DFT results

At the r2SCAN on HSE06 geometries level, Sc at the Hf position complexed with Lu at the Hf position in monoclinic HfO2 (P21/c) (q = -1, S = 1/2, approximately C1 symmetry) (remark: this charge is never the stable one) shows a total spin-up minus spin-down population of the Hf atoms of -0.02 electrons, a total spin-up minus spin-down population of the Lu atoms of 0.01 electrons, a total spin-up minus spin-down population of the O atoms of 1.03 electrons and a total spin-up minus spin-down population of the Sc atoms of -0.01 electrons. At the r2SCAN on HSE06 geometries level, Sc at the Hf position complexed with La at the Zr position in ordered Hf0.5Zr0.5O2 (Pc) (polar orthorhombic, layer-by-layer Hf/Zr ordering on (001), defect charge -1, total spin 1/2, defect point group ≈ C1) (remark: this charge is never the stable one) shows a total spin-up minus spin-down population of the Hf atoms of 0.01 electrons, a total spin-up minus spin-down population of the La atoms of 0.03 electrons, a total spin-up minus spin-down population of the O atoms of 0.99 electrons, a total spin-up minus spin-down population of the Sc atoms of -0.01 electrons and a total spin-up minus spin-down population of the Zr atoms of -0.02 electrons. At the DD-PBE0 on HSE06 geometries level, an O vacancy complexed with a Si antisite on the Hf site in HfSiO4 (I41/amd) (q = -1, S = 1/2, approximately C1 symmetry) shows a total spin-up minus spin-down population of the Hf atoms of 0.02 electrons, a total spin-up minus spin-down population of the O atoms of 0.32 electrons and a total spin-up minus spin-down population of the Si atoms of 0.66 electrons.